DFT (PBEsol) run on isolated Mo adatom on Mg(0001) (remark: the same calculation in r2SCAN+rVV10 missed its lab check on metal adatoms) finished: adsorption energy relative to the free atom (negative = bound) = -2.081 eV
optB88-vdW//rev-vdW-DF2 run on dissociation of adsorbed SiHBr3 into SiBr3* and H* on Si-terminated C54 TiSi2(111) (remark: the same calculation in rev-vdW-DF2 missed its lab check; no saddle, as the path falls straight to the products) finished: energy barrier of the proposed pathway from the adsorbed reactant = 0.02 eV, Ea,app along the proposed path (gas-phase reactant as reference) = -0.56 eV
LAK on r2SCAN geometries run on amorphous InGaZnO4 of low density (5.24 g/cm³), In atom (bonded to 5 O; 3.73 Å from the defect) at an O vacancy holding one H (charge +1; as H on metal; the missing O was bonded to 2 Ga and 1 Zn; nearest metals Ga at 1.7 Å, Ga at 1.8 Å, Zn at 3.4 Å, Ga at 3.9 Å and In at 3.9 Å) (remark: such values missed their lab check, which had only other elements; a learned potential made the glass) finished: ¹¹⁵In quadrupolar coupling constant C_Q = 124 MHz
ωB97M-V/SMD//B3LYP-D4 with no outer waters run on aqueous [Pt(OH)2(H2O)2] complex, square planar, singlet finished: lowest Wiberg index between platinum and a hydroxo ligand = 0.54, max Wiberg BO for Pt–hydroxo bonds = 0.55, Pt–O(water) Wiberg bond order = 0.27